Computed values

Calculations on an In atom (neighbours O at 2.05, 2.09, 2.10 and 2.16 Å; H at 2.25 Å; nearest metal Ga at 3.23 Å; 2.25 Å from the defect) at an O vacancy holding one H (charge 0; as H on metal; the missing O was bonded to 2 In and 1 Ga; nearest metals Ga at 1.6 Å, In at 2.3 Å, In at 3.2 Å, Ga at 3.3 Å and In at 3.6 Å) in low-density amorphous InGaZnO4 (4.75 g/cm³) with HSE06 on r2SCAN geometries (remark: a learned potential made the glass; this form is never the stable one in HSE06) yield a net s spin on the atom (in its PAW sphere) of 0.011 electrons, a net p spin on the atom (in its PAW sphere) of 0.006 electrons and a net d spin on the atom (in its PAW sphere) of 0.001 electrons.